DFT results

Calculations on C16H28CuN2O10S4 in P-1, #2 with r2SCAN+rVV10 yield a nearest neighbours (H–O) of 0.97 Å, a nearest neighbours (N–H) of 1.04 Å, a nearest neighbours (H–C) of 1.09 Å, a nearest neighbours (C–O) of 1.22 Å, a nearest neighbours (C–S) of 1.71 Å and a nearest neighbours (Cu–S) of 2.27 Å. With r2SCAN meta-GGA, we obtain for ZrTaFe2 in P4/mmm a nearest neighbours (Ta–Fe) of 2.63 Å and a nearest neighbours (Zr–Fe) of 2.78 Å. With r2SCAN meta-GGA, we obtain for TbRh3C in Pm-3m, #221 a nearest neighbours (Rh–C) of 2.08 Å and a nearest neighbours (Tb–Rh) of 2.94 Å. With r2SCAN+rVV10, we obtain for C4H10ClNO2 in P21/c, #14 a nearest neighbours (H–N) of 1.03 Å, a nearest neighbours (C–H) of 1.09 Å, a nearest neighbours (C–O) of 1.21 Å and a nearest neighbours (H–Cl) of 2.14 Å. With r2SCAN meta-GGA, we obtain for TlF3 in Im-3, #204 a nearest neighbours (Tl–F) of 2.16 Å. Calculations on C10H10N4 in P-1, #2 with r2SCAN+rVV10 yield a nearest neighbours (H–N) of 1.02 Å, a nearest neighbours (C–H) of 1.08 Å, a nearest neighbours (C–N) of 1.33 Å and a nearest neighbours (C–C) of 1.38 Å. Calculations on Sc4Rh2Pt in R-3m, #166 with r2SCAN meta-GGA yield a nearest neighbours (Sc–Rh) of 2.73 Å and a nearest neighbours (Sc–Pt) of 2.81 Å. Calculations on BaLaAuS3 in Pnma, #62 with r2SCAN+rVV10 yield a nearest neighbours (Au–S) of 2.49 Å, a nearest neighbours (La–S) of 2.88 Å and a nearest neighbours (Ba–S) of 3.12 Å. Calculations on CaPd2Al2 in I4/mmm with r2SCAN meta-GGA yield a nearest neighbours (Pd–Al) of 2.47 Å and a nearest neighbours (Ca–Pd) of 3.25 Å. Calculations on C12H14N2O4SZn in P-1, #2 with r2SCAN+rVV10 yield a nearest neighbours (H–O) of 0.98 Å, a nearest neighbours (H–C) of 1.08 Å, a nearest neighbours (N–C) of 1.33 Å, a nearest neighbours (C–C) of 1.38 Å, a nearest neighbours (O–S) of 1.53 Å and a nearest neighbours (Zn–O) of 1.96 Å. Calculations on K4PaNb3O12 in Im-3m with r2SCAN meta-GGA yield a nearest neighbours (Nb–O) of 1.95 Å, a nearest neighbours (Pa–O) of 2.14 Å and a nearest neighbours (K–O) of 2.89 Å. Calculations on BaAu2InGe in P4/nmm, #129 with r2SCAN meta-GGA yield a nearest neighbours (Au–Ge) of 2.60 Å, a nearest neighbours (Au–In) of 2.84 Å and a nearest neighbours (Ba–Au) of 3.49 Å. With r2SCAN meta-GGA, we obtain for NiAu3Zn6 in P21/m, #11 a nearest neighbours (Ni–Zn) of 2.50 Å, a nearest neighbours (Zn–Zn) of 2.54 Å and a nearest neighbours (Au–Zn) of 2.62 Å. Calculations on Pd2AuSn4 in R-3m, #166 with r2SCAN meta-GGA yield a nearest neighbours (Pd–Sn) of 2.70 Å and a nearest neighbours (Pd–Au) of 2.78 Å. With r2SCAN meta-GGA, we obtain for Ca8CuIn2 in C2/m, #12 a nearest neighbours (Ca–Cu) of 3.07 Å and a nearest neighbours (Ca–In) of 3.21 Å. Calculations on Tl2BeCl4 in P21/m, #11 with r2SCAN+rVV10 yield a nearest neighbours (Be–Cl) of 2.02 Å and a nearest neighbours (Tl–Cl) of 3.10 Å. Calculations on Fe2CrTi3(PO4)6 in P1 with r2SCAN+U yield a nearest neighbours (P–O) of 1.50 Å, a nearest neighbours (Ti–O) of 1.86 Å, a nearest neighbours (Cr–O) of 1.93 Å and a nearest neighbours (Fe–O) of 2.13 Å. With r2SCAN meta-GGA, we obtain for Th2O(AsO3)(AsO4) in Cm, #8 a nearest neighbours (As–O) of 1.67 Å and a nearest neighbours (Th–O) of 2.12 Å. With r2SCAN meta-GGA, we obtain for BaFeSn3 in I4mm, #107 a nearest neighbours (Fe–Sn) of 2.62 Å and a nearest neighbours (Ba–Sn) of 3.59 Å. Calculations on Sm2Te5 in Cmcm, #63 with r2SCAN+rVV10 yield a nearest neighbours (Te–Te) of 3.10 Å and a nearest neighbours (Sm–Te) of 3.20 Å. Calculations on CaYPd5Ge2 in P4/mmm, #123 with r2SCAN meta-GGA yield a nearest neighbours (Pd–Ge) of 2.44 Å, a nearest neighbours (Ca–Pd) of 2.93 Å, a nearest neighbours (Pd–Pd) of 2.93 Å and a nearest neighbours (Y–Pd) of 3.23 Å. With r2SCAN meta-GGA, we obtain for Zr5NbRu6 in Immm a nearest neighbours (Nb–Ru) of 2.77 Å and a nearest neighbours (Zr–Ru) of 2.77 Å. With r2SCAN meta-GGA, we obtain for La6FeSn2S14 in P3, #143 a nearest neighbours (Sn–S) of 2.35 Å, a nearest neighbours (Fe–S) of 2.59 Å and a nearest neighbours (La–S) of 2.83 Å. With r2SCAN meta-GGA, we obtain for Mg5RuZn6 in Cmmm a nearest neighbours (Ru–Zn) of 2.63 Å and a nearest neighbours (Mg–Zn) of 2.68 Å.